Calculated properties

At the optB88-vdW//r2SCAN+rVV10 level, the reaction AcOH → OAc* + H* (by O-H scission, opening one of the surface's Si-O bonds; AcOH = acetic acid) on SiOCH model surface of methylated a-SiO$_{2}$ (2.8 Si-CH$_{3}$/nm², 1.4 OH/nm²) (1.45 nm² surface unit cell) (remark: r2SCAN+rVV10 missed its lab check on barriers; one patch of a glass that a learned potential made; the slab may have a lower form) shows a transition-state energy (relative to the separated reactants) of 0.70 eV.